DFT results

Na6Cl5I (space group Cmmm) / PET-MAD-S 1.6 (machine-learned potential) / bulk modulus: 25 GPa